First-principles data

According to HSE06, Li$_{3}$NpS$_{3}$ in R-3, No. 148 has a calculated band gap of 2.54 eV. At the HSE06 level, Sc$_{3}$BSe$_{6}$ in Cmc2$_{1}$, No. 36 shows a calculated band gap of 1.91 eV.